Simulation summary

Formula, Symmetry, System, Method, Remark, Result
AlCu, "P6̄m2, No. 187", "(112̄0) surface, 8.4 Å film", LDA, -, electron work function 4.14 eV
NbP, "I4₁md, No. 109", "(110) surface, 4.7 Å film", HSEsol, -, electron work function 4.74 eV
LaO, Fm-3m, "(110) surface, 10.8 Å film", PBE+D3, -, D(E) averaged from about 0.2 eV below to about 0.2 eV above EF 0.530 states/eV per atom
TaSi₂C₃, "P3m1, No. 156", "neutral Ta vacancy (V_Ta) (site 1 of 2), 48-atom cell, from the pure elements", WC, doubtful: it includes the strain energy of another functional's geometry, E_form 3.95 eV